DFT results

compound & symmetry & method & result \\
\hline
Ta3FeN & Cmcm & r2SCAN & iron electric field gradient (Vzz) -5.58 ×10²¹ V/m²; EFG asymmetry (Fe) 0.82; nitrogen electric field gradient (Vzz) 0.83 ×10²¹ V/m²; EFG asymmetry (N) 0.82; size of the N NMR quadrupolar coupling CQ 0.412 MHz; highest N NQR frequency 0.393 MHz \\
monoclinic MnO6Po2 & P21/c & r2SCAN+U & manganese electric field gradient (Vzz) 1.65 ×10²¹ V/m²; EFG asymmetry (Mn) 0.29; size of the Mn NMR quadrupolar coupling CQ 13.1 MHz; highest Mn NQR frequency 3.88 MHz; polonium electric field gradient (Vzz) -61.0 ×10²¹ V/m²; EFG asymmetry (Po) 0.40 \\
Zn2Ga4Al & R-3m & r2SCAN & zinc electric field gradient (Vzz) -0.88 ×10²¹ V/m²; EFG asymmetry (Zn) 0.00; size of the Zn NMR quadrupolar coupling CQ 2.58 MHz; highest Zn NQR frequency 0.775 MHz; aluminum electric field gradient (Vzz) 0.76 ×10²¹ V/m²; EFG asymmetry (Al) 0.00 \\
hexagonal OSSrZn & P63mc & r2SCAN & strontium electric field gradient (Vzz) 9.20 ×10²¹ V/m²; EFG asymmetry (Sr) 0.00; size of the Sr NMR quadrupolar coupling CQ 67.9 MHz; highest Sr NQR frequency 11.3 MHz; zinc electric field gradient (Vzz) -6.79 ×10²¹ V/m²; EFG asymmetry (Zn) 0.00 \\
tetragonal EuSr2Tl3 & P4/mmm & r2SCAN & strontium electric field gradient (Vzz) -0.51 ×10²¹ V/m²; EFG asymmetry (Sr) 0.19; size of the Sr NMR quadrupolar coupling CQ 3.75 MHz; highest Sr NQR frequency 0.623 MHz; europium electric field gradient (Vzz) 1.50 ×10²¹ V/m²; EFG asymmetry (Eu) 0.02 \\
orthorhombic Ir3Mn2Ti & Cmmm & r2SCAN & titanium electric field gradient (Vzz) 0.30 ×10²¹ V/m²; EFG asymmetry (Ti) 0.46; size of the Ti NMR quadrupolar coupling CQ 1.81 MHz; highest Ti NQR frequency 0.378 MHz \\
tetragonal Ca4In3Sn & P4/mmm & r2SCAN & tin electric field gradient (Vzz) -3.06 ×10²¹ V/m²; EFG asymmetry (Sn) 0.00 \\
tetragonal IrMg3Sr & P4/nmm & r2SCAN & strontium electric field gradient (Vzz) 0.37 ×10²¹ V/m²; EFG asymmetry (Sr) 0.00; size of the Sr NMR quadrupolar coupling CQ 2.73 MHz; highest Sr NQR frequency 0.455 MHz \\
tetragonal CaCo2O4 & I41/a & r2SCAN+U & calcium electric field gradient (Vzz) -1.64 ×10²¹ V/m²; EFG asymmetry (Ca) 0.00; size of the Ca NMR quadrupolar coupling CQ 1.62 MHz; highest Ca NQR frequency 0.347 MHz; cobalt electric field gradient (Vzz) 6.92 ×10²¹ V/m²; EFG asymmetry (Co) 0.28 \\
orthorhombic CoLi3Na2O4 & Pnnm & r2SCAN+U & cobalt electric field gradient (Vzz) -13.6 ×10²¹ V/m²; EFG asymmetry (Co) 0.36; size of the Co NMR quadrupolar coupling CQ 139 MHz; highest Co NQR frequency 29.3 MHz \\
Rb2TlLaCl6 & P21/c & r2SCAN+rVV10 & rubidium electric field gradient (Vzz) 2.04 ×10²¹ V/m²; EFG asymmetry (Rb) 0.99; size of the Rb NMR quadrupolar coupling CQ 6.59 MHz; highest Rb NQR frequency 3.79 MHz; thallium electric field gradient (Vzz) -3.99 ×10²¹ V/m²; EFG asymmetry (Tl) 0.94 \\
scheelite-type AgO4Tc & - & r2SCAN & silver electric field gradient (Vzz) -2.01 ×10²¹ V/m²; EFG asymmetry (Ag) 0.00; technetium electric field gradient (Vzz) 2.64 ×10²¹ V/m²; EFG asymmetry (Tc) 0.00; size of the Tc NMR quadrupolar coupling CQ 8.25 MHz; highest Tc NQR frequency 1.37 MHz \\
SrMnGe2 & P21/m & r2SCAN & strontium electric field gradient (Vzz) -2.06 ×10²¹ V/m²; EFG asymmetry (Sr) 0.86; size of the Sr NMR quadrupolar coupling CQ 15.2 MHz; highest Sr NQR frequency 2.38 MHz; manganese electric field gradient (Vzz) 1.00 ×10²¹ V/m²; EFG asymmetry (Mn) 0.69 \\
tetragonal CrRu5Si4 & P4/mmm & r2SCAN & chromium electric field gradient (Vzz) 1.88 ×10²¹ V/m²; EFG asymmetry (Cr) 0.00; size of the Cr NMR quadrupolar coupling CQ 6.81 MHz; highest Cr NQR frequency 3.40 MHz \\
monoclinic Ac4CaS7 & Cm & r2SCAN+rVV10 & calcium electric field gradient (Vzz) -1.04 ×10²¹ V/m²; EFG asymmetry (Ca) 0.60; size of the Ca NMR quadrupolar coupling CQ 1.03 MHz; highest Ca NQR frequency 0.212 MHz \\
monoclinic Cs2Pb2S2Se & C2/m & r2SCAN+rVV10 & cesium electric field gradient (Vzz) -7.09 ×10²¹ V/m²; EFG asymmetry (Cs) 0.52; size of the Cs NMR quadrupolar coupling CQ 0.588 MHz; highest Cs NQR frequency 0.123 MHz; lead electric field gradient (Vzz) -7.92 ×10²¹ V/m²; EFG asymmetry (Pb) 0.69 \\